First-principles data

| crystal | symmetry | case | functional | remark | result |
|---|---|---|---|---|---|
| the (21-32) twin boundary in AlB2-type TiB2 | - | - | PBEsol + Landauer transport | the same calculation in r2SCAN missed its lab check on pure metals' clean boundaries | area-normalized resistance 3.19 fΩ m²; 1 − T̄ (T̄ = mean electron transmission probability) 51.4 %; conductance per area from the Landauer formula 0.1612 ×10¹⁵ S/m² |
| TiO₂ (rutile phase, 8-f.u. supercell, 1 Ti replaced with Ge) | - | (001)-oriented film under +2% biaxial strain, space group P1, axes of the ideal rutile cell with a ≤ b | DFT (PBEsol) | not checked against measurements | unit-cell dimension a 4.667 Å; b-axis length 4.667 Å; lattice parameter c 2.904 Å; Vf.u. 31.63 Å³; maximum deviation of the cell angles from 90° 0.3 degrees |
| gas-phase dissociative ionization e⁻ + SiCpCl3 → SiCl3 + Cp⁺ + 2 e⁻ | - | - | ωB97M-V//ωB97X-D3(BJ) | not checked against measurements | thermochemical threshold at 0 K 11.56 eV |
| methylated a-SiO₂ representing SiOCH, with surface densities of 2.8 nm⁻² for Si-CH₃ and 1.4 nm⁻² for OH | - | reaction Ru(tmm)(CO)3 → Ru(tmm)(CO)2* + CO (Ru(tmm)(CO)3 = tricarbonyl(trimethylenemethane)ruthenium) at a full inhibitor layer of HCOOH (bound by HCOOH + OH* → CHO2* + H2O; 1.4 per nm²), 1.45 nm² surface unit cell | r²SCAN+rVV10 | an unconfirmed saddle; one patch of a glass that a learned potential made; the slab may have a lower form | atoms-in-molecules (AIM) charge of the reacting O atom at the transition state -1.67 e; atoms-in-molecules (AIM) charge of the reacting Ru atom at the transition state 0.87 e; atoms-in-molecules (AIM) charge of the reacting C atom at the transition state 1.13 e |
| aqueous species MoF₅(H₂O)⁻ | - | six-coordinate octahedral, total spin 1 | B3LYP-D4/C-PCM with no outer waters | - | bond distance d(O–H) for the H with the most positive atomic charge 0.973 Å; zero-point vibrational energy (ZPVE) 89.7 kJ mol⁻¹; number of atoms coordinated to Mo 6 |
| amorphous oxide with a metal composition of In:Ga:Zn = 2:3:1 | - | In atom (neighbours O at 2.09, 2.11, 2.13 and 2.36 Å; nearest metal Ga at 3.09 Å; 1.88 Å from the defect) at an O vacancy (charge +1; the missing O was bonded to 1 In and 2 Ga; nearest metals Ga at 1.8 Å, In at 1.9 Å, Ga at 2.8 Å, Ga at 3.2 Å and Ga at 3.6 Å) | LAK on r²SCAN geometries | not checked against measurements; a learned potential made the glass; the isotropic part lacks core polarization; this form is never the stable one in HSE06 | A_iso(¹¹⁵In) 1817 MHz; principal hyperfine parameter Aii of ¹¹⁵In (smallest in magnitude) 1748 MHz; principal ¹¹⁵In hyperfine coupling constant of intermediate magnitude 1752 MHz; principal value of A(¹¹⁵In) with the largest magnitude 1950 MHz |
| gas-phase reaction NbF4 → NbF3 + F | - | - | rev-vdW-DF2//PBE0-D3(BJ) | not checked against measurements; a ground state's spin is unsure | ΔH_rxn at 298 K 593.2 kJ mol⁻¹ |
| gas-phase DEA reaction MoO₂Br + e⁻ → MoOBr⁻ + O | - | - | CCSD(T)//ωB97X-D3(BJ) | not checked against measurements; some of this molecule's thresholds have a large triples correction; a ground state's spin is unsure | thermochemical threshold at 0 K 4.78 eV |
| gaseous SnH2(CO) | - | name: carbonyldihydridotin | ωB97M-V without VV10//ωB97X-D3(BJ) | not checked against measurements | static electronic polarizability (αxx + αyy + αzz)/3 9.87 Å³ |
| reaction Ru(PhEt)(chd)* → Ru(cyclo[C(CHCH3)CHCHCHCHCH])(chd)* + H* on Ru(0001) precovered with 7.5 NH per nm² | - | 1.59 nm² cell, PhEt: ethylbenzene, chd: 1,3-cyclohexadiene | RPBE//rev-vdW-DF2 | it binds differently on the clean surface | coverage-induced shift of the transition-state energy from its clean-surface value, both relative to the gas phase 1.68 eV |
| gas-phase dissociative ionization e⁻ + InMe2(SMe) → InMe2⁺ + SMe + 2 e⁻ | - | - | ωB97M-V//ωB97X-D3(BJ) | not checked against measurements | thermochemical threshold at 0 K 8.95 eV |
| the gas-phase dissociation GeH2(NCMe)⁺ → GeH(NCMe) + H⁺ | - | NCMe: acetonitrile | ωB97M-V//ωB97X-D3(BJ) | not checked against measurements | ΔE of dissociation at 0 K 9.28 eV |
| ferroelectric TaLiO₃ | No. 161 | W(Ta) defect | r²SCAN with HSE06 band edges | such peaks were too low in GaN | PL peak position for radiative hole capture by the 0 charge state 3.20 eV |
| zinc-blende SiGe | - | Cr(Si) defect, ordered compound, not a random alloy, M_tot(q = 0) = 2 μB, M_tot(q = -1) = 3 μB | r2SCAN meta-GGA | may be a broken-symmetry spin state; such values missed their lab check | relaxation energy in charge state 0, from the equilibrium geometry of charge state -1 0.12 eV; Huang–Rhys factor in charge state 0, starting from the geometry of charge state -1 9.5; energy of the effective phonon mode at charge 0, 1D configuration coordinate for the 0/-1 transition 13 meV; relaxation energy in charge state -1, from the equilibrium geometry of charge state 0 0.06 eV; Huang–Rhys factor in charge state -1, starting from the geometry of charge state 0 5.2; energy of the effective phonon mode at charge -1, 1D configuration coordinate for the 0/-1 transition 12 meV |
| 4-layer stack of BN in Ab Bc Ab Ba stacking | - | stacking order: bottom → top, anions: uppercase | rev-vdW-DF2 with spin-orbit coupling | not checked against measurements | difference in mean electrostatic potential at the atomic sites (layer 2 minus layer 1, counted from the bottom) 156.8 mV; difference in mean electrostatic potential at the atomic sites (layer 3 minus layer 2, counted from the bottom) -132.0 mV; difference in mean electrostatic potential at the atomic sites (layer 4 minus layer 3, counted from the bottom) -30.6 mV |
| amorphous oxide with a metal composition of In:Ga:Zn = 1:1:4 | - | In atom (bonded to 6 O; 2.77 Å from the defect) at interstitial H (charge -1; as a hydroxyl; nearest metals Ga at 2.5 Å, Zn at 2.7 Å, In at 2.8 Å, Ga at 3.4 Å and Zn at 3.6 Å) | HSE06 on r²SCAN geometries | such values missed their lab check, which had only other elements; a learned potential made the glass; metals trap two of the electrons, and in HSE06 such forms are almost never as stable as charge +1; includes a lasting rearrangement of the glass | QCC C_Q for In-115 -221 MHz |